{"compound": "SiH2I2 adsorbed on Ru/Si-terminated CsCl-type RuSi(110) precovered with 5.1 I per nm²", "system": "0.97 nm² cell", "method": "rev-vdW-DF2", "shortest adsorbate-to-substrate I–Ru bond distance [Å]": 2.83, "maximum I-Si bond length within the adsorbate [Å]": 2.52, "maximum Si-H bond length within the adsorbate [Å]": 1.49}